{"formula": "FeMnPt₁₄", "sg": "Amm2", "xc": "DFT (r2SCAN)", "theoretical band-gap energy [eV]": 0.0}
{"formula": "Ag2MgGaS4", "sg": "I-4", "xc": "hybrid DFT (HSE06)", "theoretical band-gap energy [eV]": 0.0}